Relaxed structures from a DFT study of interstitial Na at the Zn core of the 30° Shockley partial in ZnTe (F-43m)

They can include metastable forms and reference structures, such as a clean host or a free molecule. Learned potentials proposed many of the starting structures, and made any amorphous part.

The defect in the dipole's cell (NaTe288Zn288, charge -3), relaxed in r2SCAN:
577
Lattice="23.1802 -21.2111 1.0321 21.8721 21.2111 -1.1864 0 0 17.2967" pbc="T T T"
Zn 29.391 11.073 -0.527
Te 29.388 13.699 -0.484
Te 16.929 6.584 -0.396
Te 24.457 6.613 -0.369
Zn 19.428 7.468 -0.361
Zn 26.946 7.503 -0.437
Te 19.414 10.121 -0.378
Te 26.912 10.149 -0.438
Zn 14.388 10.99 -0.444
Zn 21.912 11.013 -0.377
Te 14.422 13.647 -0.417
Zn 24.423 14.564 -0.376
Te 21.925 13.662 -0.338
Zn 16.931 14.529 -0.34
Te 24.464 17.208 -0.292
Zn 19.508 18.086 -0.23
Zn 14.731 0.345 -0.009
Zn 19.894 -3.101 0.096
Zn 27.432 -3.096 0.105
Te 17.42 -3.989 0.168
Te 32.598 -3.876 0.222
Zn 32.576 -6.547 0.345
Te 15.003 -7.524 0.362
Zn 12.472 -3.081 0.358
Zn 10.016 -6.631 0.598
Te 9.999 -4.022 0.65
Zn 35.148 -3.06 0.716
Te 40.181 -4.033 0.793
Zn 5.09 -3.085 0.822
Te 42.871 -0.47 0.948
Te 5.186 -0.436 0.942
Zn 40.41 0.438 1.034
Zn 2.739 0.462 1.051
Te 35.321 -0.433 1.17
Te 40.549 3.089 1.228
Zn 5.512 3.983 1.286
Zn 35.628 4.042 1.393
Te 35.663 6.677 1.434
Zn 8.106 7.485 1.48
Te 10.686 2.978 1.565
Te 33.138 3.246 1.564
Zn 30.658 7.581 1.603
Te 30.645 10.209 1.619
Zn 13.169 3.905 1.713
Te 13.15 6.578 1.667
Te 28.199 6.625 1.717
Te 15.652 10.115 1.729
Zn 25.662 11.033 1.732
Zn 28.154 14.587 1.694
Zn 28.278 3.971 1.782
Te 20.701 6.602 1.808
Zn 15.654 7.455 1.755
Zn 23.195 7.488 1.792
Te 23.168 10.137 1.781
Zn 18.155 10.998 1.783
Te 18.18 13.65 1.823
Te 25.662 13.676 1.773
Zn 20.681 14.545 1.832
Te 30.859 -0.443 1.858
Te 18.282 3.069 1.864
Te 25.795 3.084 1.865
Zn 20.769 3.952 1.879
Te 20.737 17.194 1.923
Zn 23.238 18.105 1.887
Zn 11.169 0.303 1.983
Zn 25.963 0.439 2.02
Te 23.487 -0.455 2.065
Zn 18.489 0.426 2.079
Zn 23.655 -3.099 2.241
Te 16.041 -0.474 2.16
Te 26.153 -18.098 2.302
Zn 21.17 -17.22 2.344
Te 21.167 -3.983 2.266
Te 28.724 -3.967 2.299
Zn 16.162 -3.11 2.334
Zn 31.229 -3.04 2.308
Te 21.247 -14.571 2.41
Te 28.754 -14.567 2.408
Zn 23.749 -13.683 2.385
Te 23.773 -11.031 2.4
Zn 18.771 -10.153 2.444
Zn 26.278 -10.149 2.413
Te 18.746 -7.512 2.415
Te 26.267 -7.498 2.368
Zn 21.234 -6.627 2.359
Zn 28.776 -6.616 2.414
Zn 16.28 -13.675 2.505
Te 31.303 -11.053 2.497
Te 16.282 -11.037 2.528
Te 33.826 -7.486 2.54
Zn 13.752 -6.654 2.539
Te 13.712 -4.034 2.488
Zn 33.809 -10.16 2.6
Zn 11.28 -10.157 2.692
Te 11.264 -7.531 2.732
Zn 33.141 0.725 2.65
Zn 36.35 -6.654 2.769
Te 36.413 -4.005 2.868
Zn 8.807 -3.098 2.856
Te 6.305 -3.993 2.959
Zn 38.937 -3.126 2.96
Te 8.861 -0.471 3.09
Zn 44.089 0.449 3.127
Zn 6.441 0.488 3.096
Te 1.498 -0.45 3.203
Te 39.15 -0.476 3.166
Zn 36.676 0.408 3.348
Zn 39.299 3.978 3.404
Te 6.775 3.117 3.452
Te 36.82 3.08 3.525
Zn 9.364 3.931 3.639
Zn 34.417 7.555 3.616
Te 9.352 6.6 3.667
Te 31.91 6.742 3.748
Zn 31.955 4.122 3.789
Zn 11.872 7.456 3.809
Te 11.88 10.134 3.754
Zn 29.393 11.072 3.796
Te 29.388 13.7 3.841
Te 14.504 3.052 3.931
Te 29.529 3.079 3.928
Te 16.934 6.592 3.933
Zn 26.946 7.508 3.883
Te 19.416 10.123 3.948
Te 26.911 10.152 3.884
Zn 14.39 11.003 3.882
Zn 21.915 11.014 3.948
Te 14.418 13.661 3.909
Zn 24.424 14.563 3.948
Zn 16.995 3.937 4.011
Zn 24.529 3.965 4.017
Te 24.457 6.614 3.952
Zn 19.433 7.472 3.967
Te 21.927 13.662 3.986
Zn 16.927 14.539 3.986
Te 24.465 17.208 4.029
Zn 29.7 0.4 4.093
Te 22.047 3.077 4.052
Zn 19.499 18.091 4.097
Te 19.759 -0.46 4.249
Te 27.205 -0.449 4.198
Zn 22.223 0.433 4.208
Te 12.352 -0.498 4.312
Zn 14.785 0.424 4.311
Te 24.93 -3.978 4.42
Zn 19.901 -3.102 4.42
Zn 27.431 -3.086 4.434
Te 22.405 -18.109 4.497
Zn 24.917 -17.212 4.474
Te 24.998 -14.558 4.544
Te 22.497 -7.506 4.526
Zn 24.995 -6.624 4.52
Te 17.43 -3.996 4.496
Te 32.607 -3.859 4.543
Zn 19.999 -13.691 4.581
Zn 27.516 -13.681 4.573
Te 20.019 -11.041 4.6
Te 27.543 -11.022 4.581
Zn 22.514 -10.154 4.562
Te 30.07 -7.477 4.593
Zn 17.487 -6.633 4.581
Zn 12.454 -3.108 4.64
Te 17.508 -14.582 4.652
Zn 15.03 -10.161 4.704
Zn 30.062 -10.146 4.653
Te 15.009 -7.531 4.691
Zn 32.577 -6.529 4.668
Te 12.535 -11.022 4.837
Zn 10.021 -6.649 4.918
Te 10.001 -4.033 4.989
Zn 35.171 -3.081 5.038
Zn 33.225 0.713 4.993
Te 40.17 -4.022 5.122
Zn 5.093 -3.086 5.141
Te 42.836 -0.464 5.275
Te 5.197 -0.438 5.251
Zn 10.046 0.307 5.41
Zn 40.358 0.432 5.361
Zn 2.751 0.464 5.368
Te 35.514 -0.493 5.528
Te 40.538 3.086 5.55
Zn 5.529 3.979 5.627
Zn 35.637 4.049 5.711
Te 10.583 2.973 5.807
Te 35.669 6.683 5.757
Zn 8.115 7.467 5.838
Te 33.176 3.224 5.911
Zn 30.661 7.583 5.925
Te 30.646 10.211 5.944
Zn 13.133 3.825 6.046
Te 13.125 6.527 5.992
Te 28.196 6.632 6.035
Zn 28.146 14.58 6.02
Zn 28.265 3.98 6.067
Te 20.706 6.601 6.133
Zn 15.629 7.433 6.08
Zn 23.199 7.486 6.116
Te 15.643 10.1 6.051
Te 23.168 10.134 6.105
Zn 18.147 10.99 6.107
Zn 25.662 11.027 6.057
Te 18.177 13.645 6.143
Te 25.657 13.669 6.098
Te 31.065 -0.375 6.25
Te 18.291 3.069 6.194
Te 25.784 3.086 6.181
Zn 20.778 3.951 6.206
Zn 20.679 14.543 6.155
Te 20.739 17.193 6.243
Zn 23.242 18.105 6.209
Zn 25.933 0.439 6.331
Te 23.467 -0.458 6.386
Zn 18.499 0.424 6.396
Te 16.049 -0.467 6.475
Te 26.164 -18.098 6.627
Te 21.165 -3.984 6.593
Te 28.747 -3.942 6.618
Zn 16.152 -3.109 6.645
Zn 23.652 -3.1 6.565
Zn 31.251 -2.99 6.63
Zn 21.159 -17.222 6.667
Te 21.244 -14.571 6.734
Te 28.759 -14.571 6.739
Zn 23.746 -13.681 6.708
Te 23.775 -11.028 6.723
Zn 26.28 -10.141 6.735
Te 18.746 -7.511 6.742
Te 26.276 -7.488 6.691
Zn 21.233 -6.627 6.684
Zn 28.785 -6.595 6.733
Zn 16.285 -13.672 6.829
Te 31.305 -11.065 6.833
Zn 18.772 -10.152 6.769
Te 13.698 -4.017 6.804
Te 16.284 -11.035 6.855
Zn 33.806 -10.156 6.926
Te 33.822 -7.485 6.863
Zn 13.75 -6.636 6.854
Zn 11.279 -10.151 7.017
Te 11.265 -7.525 7.061
Zn 36.345 -6.654 7.105
Te 36.399 -4.008 7.218
Zn 8.767 -3.061 7.16
Te 6.288 -4.006 7.283
Zn 38.919 -3.121 7.294
Zn 6.482 0.4 7.419
Zn 44.091 0.448 7.438
Te 8.874 -0.505 7.548
Te 39.136 -0.472 7.53
Te 1.504 -0.45 7.52
Zn 36.666 0.453 7.719
Zn 39.311 3.985 7.733
Te 6.761 3.064 7.789
Te 36.831 3.11 7.859
Zn 34.414 7.548 7.937
Zn 9.351 3.801 7.985
Te 9.361 6.52 8.009
Zn 31.926 4.089 8.058
Te 31.911 6.722 8.065
Zn 11.86 7.444 8.127
Te 11.875 10.124 8.074
Zn 29.393 11.071 8.121
Te 29.488 3.117 8.239
Zn 26.948 7.503 8.208
Te 26.912 10.149 8.21
Zn 14.387 10.993 8.205
Te 14.421 13.65 8.234
Te 29.389 13.698 8.164
Zn 29.674 0.47 8.317
Te 14.488 3.013 8.257
Zn 16.968 3.925 8.325
Zn 24.537 3.964 8.343
Te 16.929 6.584 8.253
Te 24.459 6.612 8.278
Zn 19.428 7.468 8.287
Te 19.414 10.121 8.27
Zn 21.913 11.013 8.271
Te 21.926 13.661 8.309
Zn 16.929 14.533 8.307
Zn 24.423 14.563 8.272
Te 22.053 3.077 8.381
Te 24.464 17.208 8.355
Zn 19.504 18.087 8.418
Te 12.335 -0.553 8.507
Te 27.201 -0.446 8.489
Zn 22.222 0.432 8.54
Te 19.755 -0.458 8.579
Zn 14.73 0.345 8.639
Te 24.934 -3.975 8.741
Zn 19.894 -3.101 8.744
Zn 27.435 -3.083 8.748
Te 22.402 -18.11 8.817
Zn 24.914 -17.213 8.792
Te 22.499 -7.505 8.849
Zn 24.998 -6.622 8.842
Te 17.42 -3.989 8.816
Te 24.994 -14.559 8.865
Zn 20.002 -13.688 8.906
Zn 27.509 -13.678 8.893
Te 20.022 -11.039 8.925
Te 27.539 -11.019 8.903
Zn 22.517 -10.153 8.886
Te 30.064 -7.472 8.915
Zn 17.482 -6.627 8.905
Te 32.594 -3.872 8.87
Te 17.512 -14.576 8.978
Zn 15.026 -10.157 9.026
Zn 30.055 -10.136 8.97
Te 15.003 -7.525 9.01
Zn 32.574 -6.537 8.993
Zn 12.472 -3.082 9.007
Te 12.534 -11.028 9.16
Zn 10.016 -6.632 9.247
Te 10 -4.023 9.299
Te 40.178 -4.029 9.439
Zn 35.131 -3.027 9.367
Zn 5.091 -3.085 9.47
Te 42.862 -0.469 9.597
Te 5.187 -0.436 9.59
Zn 40.396 0.434 9.68
Zn 2.74 0.462 9.698
Te 35.266 -0.405 9.789
Te 40.547 3.087 9.877
Zn 5.512 3.983 9.935
Zn 35.612 4.038 10.045
Te 35.66 6.676 10.083
Zn 8.106 7.485 10.128
Te 10.686 2.978 10.213
Te 33.133 3.237 10.197
Zn 30.665 7.576 10.24
Te 13.15 6.578 10.315
Te 30.646 10.206 10.266
Zn 28.155 14.586 10.341
Zn 13.169 3.905 10.361
Zn 28.27 3.98 10.421
Te 28.199 6.631 10.365
Zn 15.654 7.455 10.403
Zn 23.196 7.488 10.439
Te 15.653 10.115 10.377
Te 23.168 10.136 10.429
Zn 18.155 10.998 10.431
Zn 25.663 11.032 10.379
Te 25.663 13.675 10.421
Te 30.829 -0.461 10.509
Te 18.282 3.069 10.512
Te 25.791 3.084 10.513
Zn 20.77 3.951 10.526
Te 20.702 6.602 10.456
Te 18.18 13.65 10.468
Zn 20.681 14.545 10.48
Zn 23.239 18.104 10.534
Zn 11.169 0.303 10.631
Te 20.738 17.193 10.569
Te 23.489 -0.454 10.71
Zn 18.489 0.426 10.726
Zn 25.967 0.437 10.652
Te 16.041 -0.474 10.808
Te 26.153 -18.098 10.95
Te 21.167 -3.983 10.913
Te 28.715 -3.974 10.945
Zn 23.655 -3.098 10.887
Zn 21.166 -17.221 10.993
Zn 23.747 -13.684 11.033
Te 23.771 -11.033 11.049
Te 26.264 -7.501 11.016
Zn 21.234 -6.627 11.007
Zn 16.162 -3.11 10.982
Zn 31.218 -3.048 10.953
Te 21.246 -14.572 11.059
Te 28.754 -14.567 11.056
Te 31.303 -11.053 11.145
Zn 18.77 -10.153 11.092
Zn 26.277 -10.151 11.061
Te 18.746 -7.512 11.063
Zn 28.771 -6.621 11.061
Te 13.712 -4.034 11.136
Zn 33.123 0.713 11.055
Zn 16.277 -13.676 11.152
Te 16.281 -11.037 11.176
Zn 33.809 -10.158 11.248
Te 33.826 -7.485 11.186
Zn 13.752 -6.654 11.188
Zn 11.279 -10.157 11.34
Te 11.264 -7.532 11.381
Zn 36.347 -6.643 11.417
Te 36.407 -3.992 11.513
Zn 8.807 -3.098 11.504
Te 6.305 -3.994 11.607
Zn 38.934 -3.124 11.607
Te 8.861 -0.472 11.738
Zn 6.442 0.488 11.744
Te 1.498 -0.451 11.85
Te 39.134 -0.476 11.817
Zn 44.09 0.449 11.77
Zn 36.637 0.375 11.942
Zn 39.289 3.972 12.049
Te 6.775 3.117 12.1
Te 36.815 3.061 12.168
Zn 9.365 3.931 12.287
Te 9.352 6.6 12.315
Zn 34.418 7.555 12.262
Zn 31.954 4.128 12.371
Te 31.909 6.748 12.399
Te 11.881 10.134 12.401
Zn 29.394 11.072 12.441
Zn 11.873 7.456 12.457
Zn 26.945 7.51 12.53
Te 26.911 10.154 12.533
Zn 14.39 11.004 12.529
Te 29.388 13.7 12.488
Te 14.505 3.052 12.579
Te 29.524 3.097 12.572
Te 16.934 6.591 12.581
Te 24.457 6.614 12.6
Zn 19.433 7.471 12.614
Te 19.416 10.123 12.595
Zn 21.915 11.013 12.596
Te 14.419 13.661 12.553
Te 21.927 13.661 12.633
Zn 16.928 14.536 12.632
Zn 24.425 14.563 12.596
Zn 29.663 0.431 12.683
Te 22.047 3.077 12.701
Zn 16.996 3.937 12.659
Zn 24.529 3.966 12.664
Te 24.466 17.207 12.677
Zn 19.502 18.09 12.743
Te 27.19 -0.451 12.848
Te 19.759 -0.46 12.896
Zn 22.223 0.433 12.853
Te 12.353 -0.498 12.96
Zn 14.785 0.424 12.96
Te 22.405 -18.11 13.144
Zn 24.917 -17.212 13.121
Te 17.43 -3.996 13.144
Te 24.927 -3.979 13.068
Zn 19.901 -3.102 13.067
Zn 27.428 -3.089 13.078
Te 24.997 -14.559 13.192
Zn 19.996 -13.693 13.228
Zn 27.516 -13.683 13.221
Te 20.017 -11.043 13.248
Te 27.542 -11.023 13.229
Zn 22.513 -10.156 13.21
Te 22.495 -7.508 13.174
Te 30.069 -7.48 13.24
Zn 17.487 -6.633 13.229
Zn 24.993 -6.625 13.168
Te 32.604 -3.864 13.19
Te 17.505 -14.586 13.299
Zn 30.062 -10.149 13.301
Te 15.009 -7.531 13.339
Zn 32.576 -6.535 13.315
Zn 12.454 -3.108 13.288
Zn 15.03 -10.161 13.352
Zn 33.206 0.728 13.4
Te 12.535 -11.022 13.486
Zn 10.021 -6.648 13.566
Te 10.001 -4.032 13.637
Zn 35.165 -3.074 13.684
Te 40.174 -4.026 13.764
Zn 5.093 -3.087 13.789
Te 42.84 -0.464 13.919
Te 5.197 -0.438 13.899
Zn 40.364 0.434 13.992
Zn 2.752 0.464 14.015
Zn 10.046 0.307 14.059
Te 35.479 -0.476 14.183
Te 40.537 3.086 14.194
Zn 5.529 3.978 14.275
Zn 35.648 4.038 14.35
Te 35.669 6.674 14.403
Te 10.583 2.972 14.455
Te 33.164 3.238 14.54
Zn 8.116 7.466 14.487
Te 13.125 6.527 14.64
Zn 30.654 7.59 14.567
Te 30.644 10.217 14.593
Zn 13.133 3.825 14.695
Zn 28.264 3.983 14.719
Te 28.194 6.634 14.686
Zn 15.629 7.432 14.727
Te 15.643 10.099 14.698
Zn 25.661 11.027 14.706
Te 25.657 13.669 14.747
Zn 28.146 14.58 14.668
Te 18.292 3.069 14.843
Te 25.785 3.088 14.832
Te 20.706 6.601 14.782
Zn 23.199 7.486 14.764
Te 23.168 10.134 14.754
Zn 18.147 10.989 14.755
Te 18.178 13.644 14.79
Zn 20.68 14.543 14.803
Te 31.013 -0.4 14.867
Zn 20.777 3.951 14.855
Te 20.74 17.193 14.89
Zn 23.243 18.105 14.857
Te 23.46 -0.459 15.035
Zn 18.5 0.424 15.044
Zn 25.922 0.443 14.977
Te 16.049 -0.467 15.124
Te 21.164 -3.985 15.241
Zn 23.651 -3.101 15.213
Te 26.165 -18.098 15.274
Zn 21.16 -17.222 15.314
Te 26.272 -7.492 15.339
Zn 21.232 -6.629 15.333
Te 28.737 -3.952 15.267
Zn 16.152 -3.108 15.293
Zn 31.243 -3.023 15.279
Te 21.243 -14.572 15.381
Te 28.76 -14.572 15.388
Zn 23.746 -13.682 15.356
Te 23.773 -11.03 15.371
Zn 18.771 -10.154 15.417
Zn 26.279 -10.145 15.383
Te 18.745 -7.513 15.39
Zn 28.782 -6.605 15.38
Zn 16.284 -13.675 15.474
Te 31.305 -11.065 15.481
Te 16.283 -11.038 15.503
Te 33.824 -7.487 15.51
Zn 13.75 -6.636 15.502
Te 13.698 -4.017 15.452
Zn 33.807 -10.159 15.574
Zn 11.28 -10.15 15.665
Te 11.265 -7.524 15.71
Zn 36.348 -6.658 15.749
Zn 8.767 -3.061 15.809
Te 6.287 -4.006 15.931
Te 36.407 -4.01 15.856
Zn 38.931 -3.136 15.939
Zn 6.482 0.399 16.068
Zn 44.094 0.449 16.084
Te 8.874 -0.505 16.196
Te 39.17 -0.486 16.171
Te 1.506 -0.45 16.167
Zn 36.72 0.421 16.362
Te 6.761 3.064 16.438
Zn 39.319 3.983 16.379
Te 36.834 3.093 16.505
Zn 9.351 3.801 16.633
Zn 34.425 7.551 16.582
Na 33.164 0.867 16.687
Zn 31.919 4.138 16.712
Te 9.361 6.52 16.658
Te 31.91 6.749 16.716
Te 11.875 10.123 16.723
Zn 11.86 7.443 16.776
Te 14.488 3.013 16.906
Te 29.495 3.107 16.888
Zn 29.625 0.444 16.967
Te 22.052 3.077 17.03
Zn 16.968 3.925 16.973
Zn 24.537 3.965 16.995
Te 27.173 -0.458 17.143
Te 12.335 -0.552 17.155
Te 19.753 -0.458 17.228
Zn 22.22 0.432 17.191
Zn 24.915 -17.213 17.44
Te 24.93 -3.98 17.391
Te 22.402 -18.11 17.464
Te 24.994 -14.559 17.513
Zn 27.509 -13.678 17.541
Zn 22.516 -10.155 17.535
Te 22.498 -7.507 17.498
Zn 24.996 -6.626 17.491
Te 17.51 -14.579 17.625
Zn 20.002 -13.69 17.554
Te 20.02 -11.041 17.573
Te 27.54 -11.02 17.552
Zn 30.056 -10.137 17.619
Te 30.064 -7.473 17.563
Zn 17.482 -6.627 17.553
Zn 15.029 -10.156 17.674
Te 12.535 -11.026 17.808
